First-principles data

[PBEsol on HSE06 geometries] 4H-SiC, vanadium on the Si site adjacent to S on the C site, 4H polytype, charge 0, spin 3/2, on the quasi-cubic site of C and the quasi-cubic site of Si, about Cs symmetry, nucleus: Si with 4 C at 1.83 to 1.93 Å, 2.68 Å from the atom with the most spin: net spin within the atom's Voronoi cell = 0.041 electrons
[PBEsol on HSE06 geometries] monoclinic HfO2 (space group P21/c), S on O's site next to Sn on Hf's site, charge +1, spin 1/2, on the O site with 3 Hf at a mean 2.08 Å, about C1 symmetry, nucleus: Hf with 7 O at 2.05 to 2.31 Å and 1 S at 2.88 Å, 2.88 Å from the atom with the most spin (remark: this charge is never the stable one): net spin within the atom's Voronoi cell = -0.006 electrons
[PBEsol on HSE06 geometries] c-Si, Se_Si-Au_Si complex, charge +2, spin 1/2, about Cs symmetry, nucleus: Si with 4 Si at 2.35 to 2.37 Å, 7.82 Å from the atom with the most spin, mean of 2 alike: net spin within the atom's Voronoi cell = 0.019 electrons
[r2SCAN on HSE06 geometries] monoclinic ZrO₂ (space group P2₁/c, No. 14), Nb_Zr, charge 0, spin 1/2, about C1 symmetry, nucleus: Zr with 7 O at 2.05 to 2.28 Å, 3.43 Å from the atom with the most spin: net spin within the atom's Voronoi cell = 0.011 electrons